DFT results

## Al1 Ga2 Mg1 Zn4 in C2/m, superlattice period 2 + 2
MACE-MPA-0 (machine-learned potential) results
volume per atom: 17.0 Å3/atom

## MoPtSi in Pnma
DFT-HSE06 results
volume per atom: 14.3 Å3/atom